* amorphous SiO2 with 4.1 OH per nm², reaction O-H* + MoCl5 → O-MoCl4* + HCl at a full inhibitor layer of trimethoxy(propyl)silane (bound by Si(nPr)(OMe)3 + H* → SiC5H13O2* + CH4O; 2.8 per nm²), 1.45 nm² cell: rev-vdW-DF2//r2SCAN+rVV10 (remark: not checked against measurements; one patch of a glass that a learned potential made; the slab has a lower form) overall reaction energy, separated reactants to separated products 1.78 eV
* clean (0001) facet of Ru, reaction AlMe3 → AlMe2* + Me* (AlMe3 = trimethylaluminium) at a full inhibitor layer of butanethiol (bound by BuSH → C4H9S* + ½ H2; 5.7 per nm²), less one molecule per cell,, slab cell with a surface area of 1.57 nm²: optB88-vdW//r2SCAN+rVV10 (remark: not checked against measurements) reaction energy to the adsorbed products, relative to the separated reactants -0.87 eV
* surface reaction between Al(CH₃)₃Cl* and MoCl₃* giving Al(CH₃)₂Cl* and Mo(CH₃)Cl₃* on molybdenum (111): RPBE//rev-vdW-DF2 (remark: this method puts whole depositions too far uphill) reaction energy relative to isolated adsorbed species, without coadsorbate interactions -0.40 eV
* clean (111) facet of Cu, reaction [C4H4N]* + HfCp(NMe2)3 → NMe2* + [C4H4N]Hf(C5H5)(NMe2)2* (HfCp(NMe2)3 = (cyclopentadienyl)tris(dimethylamido)hafnium) at a full inhibitor layer of pyrrole (bound by pyrrole → C4H4N* + ½ H2; 4.0 per nm²), slab cell with a surface area of 1.48 nm²: rev-vdW-DF2//r2SCAN+rVV10 (remark: not checked against measurements; a surface atom is drawn up, over an unknown barrier) reaction energy to the adsorbed products, relative to the separated reactants 0.15 eV